{"compound": "Ca8N5", "space_group": "R-3", "system": "no spin", "method": "r²SCAN", "formation energy per atom [eV per atom]": -0.9}